Crystal & Space group & Method & Magnetization M [μ_B/atom] \\
\hline
doubly ordered perovskite NaYNiWO$_6$ & - & r2SCAN+U & 0.00 \\
trigonal V$_2$(OH)$_2$BrCl & P3m1, trigonal & r2SCAN+U+rVV10 & 0.00 \\
orthorhombic LiLaNp$_2$O$_8$ & Cmmm, orthorhombic & r2SCAN+U & 0.00 \\
hexagonal ordered V$_2$In$_{0.5}$Ga$_{0.5}$N & P-6m2, hexagonal & r²SCAN & 0.00 \\